We ran HSE06 on r2SCAN geometries on an O atom (bonded to 1 In, 1 Ga and 1 Zn at 1.84 to 2.04 Å) in low-density a-InGaZnO$_{4}$ model with ρ = 5.53 g·cm⁻³ (quenched, defect-free, sample ID 8) (remark: such values missed their lab check; a learned potential made the glass) and found that its ¹⁷O quadrupolar coupling constant C_Q is 5.70 MHz.